DFT results

Calculations on Ni<sub>3</sub>AgCu<sub>2</sub>Ge<sub>2</sub> (space group #25) with revPBE yield a calculated electronic band gap of 0.00 eV.